* a-Hf0.1818Si0.1818N0.1818O0.4545, Ni atom occupying a Si site, site-averaged, E_F at VBM, μ from fcc Ni and elemental Si: r2SCAN (remark: the same calculation in HSE06 failed its lab check in oxides; a learned potential made the glass) defect formation energy (q = +1) 5.61 eV, defect formation energy (q = 0) 6.13 eV, defect formation energy (q = -1) 6.74 eV, defect formation energy (q = -2) 8.14 eV, defect formation energy (q = -3) 11.16 eV
* a-Y0.4O0.6, As atom occupying an Y site, averaged over sites, E_F = E_VBM, chemical potentials from black As and hcp Y metal: r2SCAN (remark: the same calculation in HSE06 failed its lab check; a learned potential made the glass) defect formation energy (q = +2) 3.47 eV, defect formation energy (q = +1) 5.45 eV, defect formation energy (q = 0) 6.13 eV, defect formation energy (q = -1) 9.26 eV
* a-Ti0.3333O0.6667, Al atom occupying a Ti site, mean of the sampled sites, Fermi energy at the valence band edge, μ_Al from fcc Al, μ_Ti from ω-Ti: r2SCAN (remark: the same calculation in HSE06 failed its lab check; a learned potential made the glass) defect formation energy (q = 0) 2.96 eV, defect formation energy (q = -1) 3.26 eV
* amorphous SiO2, Sc on Si's site, mean over sites, Fermi level at the valence band's top, against hcp Sc and Si: r2SCAN (remark: the same calculation in HSE06 failed its lab check; a learned potential made the glass) defect formation energy (q = 0) 2.06 eV, defect formation energy (q = -1) 3.35 eV
* a-Sn0.3333O0.6667, F interstitial defect, arithmetic mean over sites, Fermi level at E_V, with respect to molecular F2: HSE06 (remark: this method failed its lab check; a learned potential made the glass) defect formation energy (q = 0) -0.64 eV, defect formation energy (q = -1) 0.48 eV
* a-In0.4O0.6, Ti atom occupying an In site, mean over sites, Fermi level at the valence band's top, against ω-Ti and tetragonal In: r2SCAN (remark: the same calculation in HSE06 failed its lab check; a learned potential made the glass) defect formation energy (q = +1) -5.84 eV
* a-Zr0.1818Al0.1818O0.6364, F atom occupying an O site, site average at E_F = E_v, μ values from the F2 and O2 molecules: HSE06 (remark: this method failed its lab check; a learned potential made the glass) defect formation energy (q = +1) -3.39 eV
* a-Zr0.1667Si0.1667O0.6667, Ge atom occupying a Si site, mean across sites, Fermi level at the valence band edge, with germanium and silicon in their elemental forms as reference states: r2SCAN (remark: the same calculation in HSE06 failed its lab check; a learned potential made the glass) defect formation energy (q = +1) 3.58 eV, defect formation energy (q = 0) 3.68 eV, defect formation energy (q = -1) 7.79 eV, defect formation energy (q = -2) 10.37 eV
* a-In0.1429Ga0.1429Zn0.1429O0.5714, Na atom occupying a Zn site, site-averaged, E_F at the VBM, referenced to bcc Na and hcp Zn: r2SCAN (remark: the same calculation in HSE06 failed its lab check; a learned potential made the glass) defect formation energy (q = 0) 1.40 eV, defect formation energy (q = -1) 1.55 eV
* a-Al0.4O0.6, F interstitial defect, arithmetic mean over sites, Fermi level at E_V, with respect to molecular F2: HSE06 (remark: this method failed its lab check; a learned potential made the glass) defect formation energy (q = 0) -0.82 eV, defect formation energy (q = -1) 0.08 eV
* a-Si0.3636N0.1818O0.4545, Li interstitial defect, averaged over sites, E_F = E_VBM, μ_Li from bcc Li: r2SCAN (remark: the same calculation in HSE06 failed its lab check in oxides; a learned potential made the glass) defect formation energy (q = +1) -3.26 eV, defect formation energy (q = 0) -0.01 eV
* amorphous HfSiO4, O vacancy, mean over sites, Fermi level at the valence band's top, against O2 molecules: r2SCAN (remark: the same calculation in HSE06 failed its lab check; a learned potential made the glass) defect formation energy (q = +2) 0.23 eV, defect formation energy (q = +1) 3.46 eV, defect formation energy (q = 0) 5.60 eV, defect formation energy (q = -1) 10.16 eV, defect formation energy (q = -2) 14.73 eV